Calculated properties

Calculations on YMgSi (P63/mmc) with r²SCAN yield a net spin moment of 0.00 μ_B/atom.
Calculations on Al3Si9O3N13 (P63/m) with r²SCAN yield an average volume per atom of 10.6 A^3/atom.